{"formula": "orthorhombic Fe5Ni", "sg": "Cmmm, No. 65", "case": "-0.5% [100] uniaxial strain", "xc": "EAM (force field)", "V/N [Å3/atom]": 11.5}